DFT results

[DFT-r2SCAN] L10 VRh, In_Rh defect, 1-in-16 replacement: cell length a = 2.718 Å, lattice constant c = 3.681 Å, average nearest-neighbor distance at the 12-coordinate dopant site = 2.775 Å, volume change per atom = 1.514 %
[DFT-r2SCAN] chalcopyrite ZnGeAs2 in I-42d, Cl substituting for As, 1 in 16: cell length a = 5.701 Å, lattice constant c = 11.29 Å, average nearest-neighbor distance at the 4-coordinate dopant site = 2.660 Å, volume change per atom = 1.739 %
[DFT-r2SCAN] BiNbO4 in P-1, Hf substituting for Nb (site 2 of 2), 1 in 4: cell length a = 5.507 Å, lattice parameter b = 7.709 Å, lattice constant c = 7.808 Å, average nearest-neighbor distance at the 6-coordinate dopant site = 2.092 Å, volume change per atom = -1.434 %
[r2SCAN+D3(BJ)] HfTaSSe3 in P3m1: cell length a = 3.590 Å, lattice constant c = 12.27 Å
[DFT-r2SCAN] IrNi7GeSi7 in Pm: cell length a = 5.192 Å, lattice parameter b = 3.358 Å, lattice constant c = 11.39 Å, angle β between the conventional lattice vectors a and c = 90.06 °
[DFT-HSE06] tetragonal Ag2GaBS4 in I-4: cell length a = 5.617 Å, lattice constant c = 9.577 Å, calculated density = 4.666 g/cm^3, ⟨dNN⟩ = 2.139 Å, smallest interatomic separation = 1.936 Å
[DFT-PBEsol] hexagonal Pt2Ni3Cu5 in P-6m2: cell length a = 2.591 Å, lattice constant c = 20.74 Å
[DFT-r2SCAN] rhombohedral Hf2V3Fe in R-3m, Zr_Hf defect, 1-in-8 replacement: cell length a = 5.171 Å, lattice constant c = 12.00 Å, average nearest-neighbor distance at the 16-coordinate dopant site = 3.022 Å, volume change per atom = 0.298 %
[DFT-r2SCAN] tetragonal Ca5Pd4Au in P4/mmm: cell length a = 3.540 Å, lattice constant c = 17.49 Å, calculated density = 6.238 g/cm^3, ⟨dNN⟩ = 3.045 Å, smallest interatomic separation = 3.036 Å
[DFT-r2SCAN] palmierite-type Sr3V2O8, Cu_V defect, 1-in-4 replacement: cell length a = 5.559 Å, lattice constant c = 20.34 Å
[DFT-HSE06] tetragonal InAl4N4As in I-4: cell length a = 7.396 Å, lattice constant c = 4.824 Å, calculated density = 4.452 g/cm^3, ⟨dNN⟩ = 1.979 Å, mean bond length at the As site for 4-fold coordination = 2.344 Å
[DFT-r2SCAN] tetragonal MoPt9In2 in P4/mmm: cell length a = 3.982 Å, lattice constant c = 12.01 Å